DFT results

formula; symmetry; system; method; remark; result
AlN; P6_3mc, #186; ordered Mn-for-Al substitution (1 per 8 Al sites), B4 parent lattice, cell formula Al7MnN8, cell symmetry P3m1, total charge 0, tensile axis [0001], uniaxial stress conditions; DFT (r2SCAN); "not checked against measurements; earlier instabilities weren't tested"; "ideal tensile strength (ITS, first local maximum in true stress) 39.3 GPa; nominal tensile strain at the stress maximum 16.2 %; solute-induced relative change in the host's ideal strength in tension -8.0 %"
Cl substituting for Ni at the coincidence interface of Si-terminated NiSi2(111) with Ti-terminated TiN(111); -; interfacial solute density of one atom per 0.88 nm², 7:12 surface cells in coincidence at 10.9°, TiN side strained by -2.8% and -2.8%; DFT (r2SCAN); "not checked against measurements; an idealized interface, with no sites tried inside the TiN; the conductor would break within itself first"; solute energy on the TiN fracture surface minus that on a substitutional site in bulk NiSi2 -7.09 eV
wurtzite GaN with 4.17% Zn and 2.08% Ta on the cation sublattice; -; zero external stress, single Ga45Zn2TaN48 SQS cell, concerted ferroelectric switching via layered hexagonal geometry; HSE06 on r2SCAN+rVV10 geometries; -; calculated band gap (at the transition state) 2.7 eV
w-AlN:Er with Er at 4.17% of cation sites; -; zero stress, one Al46Er2N48 special quasirandom structure (SQS); DFT-PBEsol; -; "ε11^S (static, ⊥ c) 8.55; static relative permittivity εr along c at constant strain 10.21"
hydroxylated (-111) face of monoclinic-phase HfO2 bearing 2.3 terminal and 2.3 bridging OH groups per square nanometer; -; "surface O atom (bonded to H and 2 Hf; 0.3 Å below the adsorbate-free surface's top heavy atom) beside intact adsorbed CO, coverage = 0.76/nm2"; r2SCAN on r2SCAN+rVV10 geometries; -; "ground-state q_Bader(O) -1.32 e; O Bader charge (core-hole state, incl. hole charge) -0.81 e"
gaseous SiOI; -; name: iodooxosilicon; binary-encounter-Bethe (BEB) theory on Hartree-Fock orbitals with an ωB97M-V threshold; not checked against measurements; "total electron-impact ionization cross section at 70 eV 8.92 Å²; total electron-impact ionization cross section at 100 eV 8.46 Å²; total electron-impact ionization cross section at 200 eV 6.49 Å²; total electron-impact ionization cross section at 500 eV 3.71 Å²; total electron-impact ionization cross section at 1000 eV 2.22 Å²"
tetragonal Cu4CsS3; P4/mmm, #123; geometry optimized at the r²SCAN level; LAK; -; "Sharvin conductance per unit area through the (001) plane 0.0611 ×10¹⁵ S/m²; Sharvin conductance per unit area through the (100) plane 0.305 ×10¹⁵ S/m²; Sharvin conductance per unit area through the (110) plane 0.289 ×10¹⁵ S/m²; Sharvin conductance per unit area through the (101) plane 0.285 ×10¹⁵ S/m²; Sharvin conductance per unit area through the (111) plane 0.279 ×10¹⁵ S/m²"
amorphous InGaZnO4 generated with a cooling rate of 3 K/ps; -; "O atom (neighbours Zn at 1.88 Å (which has 3 O), In at 2.10 Å (5 O), In at 2.17 Å (4 O); 4.32 Å from the defect) at an O vacancy holding one H (charge 0; as H on metal; the missing O was bonded to 1 In, 1 Ga and 1 Zn; nearest metals Zn at 1.7 Å, In at 2.0 Å, Ga at 2.4 Å, Ga at 3.4 Å and Ga at 3.6 Å)"; LAK on r2SCAN geometries; "not checked against measurements; a learned potential made the glass; this form is never the stable one in HSE06"; "¹⁷O isotropic hfcc -76.0 MHz; principal ¹⁷O hyperfine coupling constant of smallest magnitude -62.0 MHz; intermediate-magnitude ¹⁷O A-tensor principal component -62.0 MHz; principal value of A(¹⁷O) with the largest magnitude -103 MHz"
Al(CH3)2Cp adsorbed on Al-terminated θ-CuAl2(001); -; -; r2SCAN+rVV10//rev-vdW-DF2; the same calculation in rev-vdW-DF2 missed its lab check on binding energies; "adsorption free energy in the harmonic approximation at 200 °C and 10 Pa 0.29 eV; adsorption free energy in the harmonic approximation at 300 °C and 10 Pa 0.61 eV; adsorption free energy in the harmonic approximation at 400 °C and 10 Pa 0.93 eV"
barium-doped ZrO2 in the polar Pca2_1 phase, Ba on 6.25% of cation sites with compensating V_O on 3.12% of O sites; -; (001) film, -2% biaxial strain, Zr30Ba2O62 SQS cell, single domain, axis 1 = long axis, axis 3 ∥ P (fluorite reference); DFT (r2SCAN); "not checked against measurements; functionals disagree widely"; piezoelectric coefficient e33 -0.87 C/m2
cubic NiSi2; Fm-3m, #225; substrate-free layer, 0.62 nm thick, parallel to the (111) plane, slab of 6 atomic layers cleaved to leave Si 0.78 Å above the underlying Ni plane on each face, upper face carrying an ordered array of 8 H adatoms per nm²; PBEsol on rescaled r2SCAN geometries; -; "maximum magnetic moment per atomic site 0.07 μ_B; lowest signed atom-resolved magnetic moment (positive along the largest moment) 0.00 μ_B; signed sum of atomic magnetic moments in the 7-atom cell 0.15 μ_B"
gaseous GaH2(NEt2); -; name: (diethylamido)dihydridogallium; binary-encounter-Bethe (BEB) theory on Hartree-Fock orbitals with an ωB97M-V threshold; not checked against measurements; "Maxwellian electron-impact ionization rate coefficient at Te = 2 eV 4.9e-16 m³/s; Maxwellian electron-impact ionization rate coefficient at Te = 3 eV 3.5e-15 m³/s; Maxwellian electron-impact ionization rate coefficient at Te = 5 eV 2.2e-14 m³/s; Maxwellian electron-impact ionization rate coefficient at Te = 10 eV 1.1e-13 m³/s"
cubic InP; F-43m, #216; under (001)[100] shear, all other stress components relaxed; DFT (r2SCAN); -; min. phonon freq. (28% shear strain, small-supercell q-points, excl. Γ acoustic modes, imaginary if < 0) 1.40 THz
Cu_6/MgO(100) (clean surface); -; not reacted with the substrate; DFT-PBEsol; "the same calculation in r2SCAN+rVV10 missed its lab check; the flat form isn't level"; energy of the heaped or upright form less the flat-lying form -0.66 eV
gaseous SiF3(NHtBu)⁻; -; doublet, anion of: (tert-butylamino)trifluorosilane; ωB97X-D3(BJ); the ion is at best metastable; "distance from the Si centre to the nearest ligand F atom 1.655 angstrom; max. central atom-ligand distance d(Si-F) 1.708 angstrom; interatomic distance d(Si-N) 1.752 angstrom; smallest angle between two Si–F bonds at the same Si atom 93 °; widest angle at silicon between two Si–F bonds 168 °; smallest angle between Si–F and Si–N bonds at the same Si atom 92 °"
decomposition of surface-bound SiBr4 to surface-bound SiBr3 and bromine adatom on Mo(111); -; -; harmonic transition-state theory on optB88-vdW//rev-vdW-DF2; "the same calculation in rev-vdW-DF2 missed its lab check on barriers; it probably has a faster way to split; no saddle, as the path falls straight to the products; a reactant or product has no intact minimum; further bonds break past the saddle"; log10 of the reverse rate constant in s⁻¹ at 300 °C, per site at unit coverages 5.1